## H2SO4-facilitated splitting of the Si–N linkage of Si(NH2)2(OH)-NHSiH3 (a molecular model of silicon nitride) by water in aqueous media, associative reaction path, 1 M etchant as a preformed complex, 3 added explicit waters
r²SCAN-D4/SMD//B3LYP-D4 results
remark: this method missed its lab check
Gibbs energy of the fourth transition state relative to the separated reactants (H transfer, 25 °C): -68.7 kJ/mol
Gibbs energy of the fourth intermediate relative to the separated reactants (adduct, 25 °C): -62.9 kJ/mol

## Si-N bond-breaking reaction in wet etching of silicon nitride (modeled as a Si(NH2)(OH)2-N(SiH3)2 cluster) by aqueous OH⁻ with N(CH3)4⁺, associative reaction path, 1 M etchant as a preformed complex, 3 added explicit waters
PBE0-D3(BJ)/SMD//B3LYP-D4 results
remark: this method missed its lab check
Gibbs energy of the fourth transition state relative to the separated reactants (Si-N breaks and H transfer, 25 °C): 40.6 kJ/mol
Gibbs energy of the product complex relative to the separated reactants (25 °C): -36.1 kJ/mol

## SiF3–N(CH3)2 + H2O (aqueous Si–N cleavage assisted by H3PO4, SiCN cluster model), explicit solvation by 3 further H2O, 1 mol dm⁻³ etchant, by an associative mechanism
LC-ωPBE-D3(BJ)/SMD//B3LYP-D4 results
remark: this method missed its lab check; no saddle was found, so a constrained structure stands in for it
Gibbs energy of the fourth transition state relative to the separated reactants (Si-N breaks, 25 °C): -3.5 kJ/mol